{"formula": "Si", "case": "B on a lattice site neighboring Au on a lattice site, charge +1, spin 1/2, about C3v symmetry, nucleus: Si with 3 Si at 2.35 to 2.37 Å and 1 Au at 2.51 Å, 4.09 Å from the atom with the most spin, mean of 3 alike", "xc": "PBEsol on HSE06 geometries", "remark": "sensitive to the k-mesh", "Voronoi atomic spin population ρ [electrons]": 0.035}
{"formula": "monoclinic HfO2", "sg": "P21/c", "case": "Y on Hf's site, charge 0, spin 1/2, about C1 symmetry, nucleus: Y with 7 O at 2.16 to 2.37 Å, part of the defect, 2.37 Å from the atom with the most spin", "xc": "PBEsol on HSE06 geometries", "remark": "a lower, rearranged state exists", "Voronoi atomic spin population ρ [electrons]": -0.004}
{"formula": "low quartz (SiO2)", "case": "interstitial C, charge -1, spin 1/2, about C1 symmetry, nucleus: C with 1 O at 1.33 Å and 2 Si at 1.81 Å, part of the defect and with the most spin", "xc": "r2SCAN on HSE06 geometries", "Voronoi atomic spin population ρ [electrons]": 0.614}
{"formula": "4H-SiC", "sg": "P63mc, #186", "case": "interstitial Ni, 4H polytype, charge +2, spin 1, about C3v symmetry, nucleus: Si with 4 C at 1.79 to 1.98 Å and 1 Ni at 2.15 Å, 2.15 Å from the atom with the most spin, mean of 3 alike", "xc": "PBEsol on HSE06 geometries", "Voronoi atomic spin population ρ [electrons]": 0.018}